{"compound": "antipolar orthorhombic Pbca HfO2 with a lead cation fraction of 9.38% and a compensating oxygen-vacancy concentration of 4.69% of O sites", "system": "zero external stress, random alloy modelled by one Hf29Pb3O61 SQS", "method": "HSE06 on r2SCAN+rVV10 geometries", "remark": "not checked against measurements", "computed band gap (counting any defect levels) [eV]": 3.83}
{"compound": "a parallel bilayer of HfS2 in AbC BcA stacking", "system": "sites lettered from the bottom, anions in capitals", "method": "r2SCAN+rVV10", "remark": "not checked against measurements", "computed band gap [eV]": 1.47}
{"compound": "polar orthorhombic (Pca21) HfO2 with Sc on 3.12% of the cation sites and F on 1.56% of the anion sites", "system": "zero external stress, random alloy modelled by one Hf31ScO63F SQS", "method": "HSE06 on r2SCAN+rVV10 geometries", "remark": "not checked against measurements", "computed band gap (counting any defect levels) [eV]": 6.11}
{"compound": "ZrO2 in the tetragonal P42/nmc phase", "system": "εxx = εyy = +1% referred to the polar phase's (001) plane, this phase's own lowest-energy orientation", "method": "HSE06 on r2SCAN+rVV10 geometries", "remark": "not checked against measurements", "computed band gap [eV]": 5.74}
{"compound": "monoclinic (P21/c) ZrO2 with Y on 6.25% of the cation sites, Sc on 6.25% of the cation sites and compensating vacancies on 3.12% of the O sites", "system": "stress-free, one quasi-random Zr28Y2Sc2O62 cell", "method": "PBEsol", "remark": "not checked against measurements", "computed band gap (counting any defect levels) [eV]": 3.67}
{"compound": "zinc blende Ga0.75Sc0.25N doped with 8.33% Gd on the cation sites", "system": "zero external stress, random alloy modelled by one Ga32Sc12Gd4N48 SQS", "method": "LDA", "remark": "the same calculation in HSE06 missed its lab check; 4f levels left out", "computed band gap (counting any defect levels) [eV]": 2.28}
{"compound": "layered hexagonal Ga0.75Sc0.25N doped with 2.08 cat% B, held flat", "system": "zero external stress, random alloy modelled by one Ga35Sc12BN48 SQS", "method": "r2SCAN+rVV10", "remark": "the same calculation in HSE06 missed its lab check", "computed band gap (counting any defect levels) [eV]": 2.08}
{"compound": "3-layer MoS2 slab with the stacking sequence AbA-BaB-AbA", "system": "stacking written from the bottom layer up, anion sites capitalized", "method": "HSE06 on r2SCAN+rVV10 geometries", "remark": "not checked against measurements", "computed band gap [eV]": 1.63}
{"compound": "monoclinic HfO2, space group P21/c, with In on 12.5% and Ta on 12.5% of cation sites", "system": "zero external stress, random alloy modelled by one Hf24In4Ta4O64 SQS", "method": "r2SCAN+rVV10", "remark": "not checked against measurements", "computed band gap (counting any defect levels) [eV]": 3.90}
{"compound": "layered hexagonal AlN doped with 8.33 cat% Sc, held flat", "system": "epitaxially strained to the (0001) plane of the wurtzite phase at -1% biaxial strain, single Al44Sc4N48 SQS", "method": "HSE06 on r2SCAN+rVV10 geometries", "remark": "this method missed its lab check", "computed band gap (counting any defect levels) [eV]": 3.86}
{"compound": "polar orthorhombic (Pca21) Hf0.5Zr0.5O2 with Sc on 6.25% of the cation sites and compensating vacancies on 1.56% of the O sites", "system": "clamped to the polar phase's (001) plane at 0% biaxial strain, in its own lowest orientation, one quasi-random Hf15Zr15Sc2O63 cell", "method": "PBEsol", "remark": "not checked against measurements", "computed band gap (counting any defect levels) [eV]": 3.49}
{"compound": "Li/Nb co-substituted wurtzite GaN with cation-site fractions of 12.5% Li and 12.5% Nb", "system": "zero external stress, random alloy modelled by one Ga36Li6Nb6N48 SQS", "method": "HSE06", "remark": "this method missed its lab check", "computed band gap (counting any defect levels) [eV]": 1.25}